Simulation summary

compound  symmetry  theory  remark  formation energy from the elements [eV/atom]
Hf4AuZn  Cmmm  GAM  -  -0.19
Mg2Cd2SeTe3  Amm2  DFT (PBEsol)  -  -0.66
Ag2AlBSe2Te2  C2, monoclinic  DFT-LDA  doubtful: it includes the strain energy of another functional's geometry  -0.15
GeP4Pb2Sn  I-4, tetragonal  DFT-LDA  -  0.15